| formula | symmetry | system | method | remark | result |
|---|---|---|---|---|---|
| CsSnICl2 | P4/mmm | - | DFT (r2SCAN) | doubtful: the cell and its end members may not have kept one structure | ΔE_mix vs. Pm-3m CsSnI3 and Pm-3m CsSnCl3 18.75 meV/atom |
| AlGa2N6Sc3 | C2/m, monoclinic | - | DFT (PBE) | - | a 5.396 Å; unit cell dimension b 9.341 Å; unit-cell edge length c 5.286 Å |
| TiIrSi2 | P21/m | (010) surface, 4.0 Å film | DFT (PBE) | - | specific surface energy 1.54 J/m2 |
| Al3As2P | Cm, monoclinic | - | DFT (PBE) | - | volume 22.6 A^3/atom |
| Zr3C2 | R3m | Si substituting for C (site 1 of 2), 12.5% Si | DFT-LDA | doubtful: the average over energy may be far from the value at the Fermi level itself, and can even change the other way | mean density of states in a window of roughly ±0.4 eV centred on EF 0.495 states/eV per atom |
| (110) HInO2 surface | Pmn21, orthorhombic | film thickness 13.6 Å | DFT (r2SCAN) | - | EA 4.61 eV |
| CdO4Sc2 | R3m, rhombohedral | In substitutional on Cd (In_{Cd}) (4-fold site), substitution level 1/4 | LAK | - | calculated widest band gap in the vicinity of the Fermi level 3.369 eV; calculated E_gap (HOMO-LUMO) 0.000 eV |
| Br5Cl3TaY | P1, triclinic | - | PBE+D3(BJ) | - | ΔEf -1.59 eV atom⁻¹ |